{"compound": "bixbyite-phase In2O3(111) after hydroxylation, with 3.4 OH/nm² in bridging positions", "system": "surface In atom (bonded to 4 O, and to 2 F of the adsorbate; 1.7 Å below the adsorbate-free surface's top heavy atom) beside reacted MoF6 (split into F5MoO (with O from the slab, on In) and F (on In)), at a coverage of 0.56/nm²", "method": "PBEsol ΔSCF on r2SCAN+rVV10 geometries", "remark": "its lab check passed, but had no case like this; its calibration, in a metal, may not carry over; other products may be lower", "BE(In 3d5/2) relative to E_vac of the surface prior to adsorption (single-line experimental calibration) [eV]": 448.82}